DFT results

Within DD-PBE0 on HSE06 geometries, Ca replacing Si (CaSi) in 4H-SiC (4H polytype, charge 0, spin 1, on the quasi-cubic site of Si, about Cs symmetry, nucleus: C with 4 Si at 1.87 to 1.90 Å, 2.76 Å from the atom with the most spin, mean of 2 alike) is found to have an A_iso(¹³C) of 7.41 MHz, an axial component b of the carbon-13 hyperfine tensor (A∥ = a + 2b) of 3.53 MHz and a spin-up minus spin-down electron count in the atom's Voronoi cell of 0.061 electrons.